First-principles data

Compound, Space group, Case, Functional, Remark, Hole mass (harmonic mean over directions) [m_e]
monoclinic In2Ga2P2AsSb, #5, 1/1 superlattice, TASK, -, 0.167
monoclinic Sc2VPO8, #13, 2/2 superlattice, OFR2, -, 3.249
monoclinic Rb2Al2BiAsH2, #7, 2/2 superlattice, DFT-PBEsol, doubtful, 0.231
hexagonal Cs2MnCdBr6, #187, 2/2 superlattice, SOGGA, not the ground state; doubtful, 1.523
CaScCuSe3, P21/m, -, SG4, -, 0.586
triclinic InHS, #2, -, DFT (LDA), -, 1.972
Rb2Al2AsP, P2/m, 1 + 1 superlattice, DFT-PBEsol, -, 0.438
4H-tin diselenide, -, -, MVS, -, 0.532
orthorhombic ZnSnAsP, #24, 1/1 superlattice, mBEEF, -, 0.147
rhombohedral CdHgC2N4, #166, 2/2 superlattice, r²SCAN+D3(BJ), -, 1.129
trigonal SrCaMgH6, #164, 2/2 superlattice, DFT-HSE06, -, 0.463
monoclinic Sn4SSe3, #6, -, r²SCAN+rVV10, -, 0.343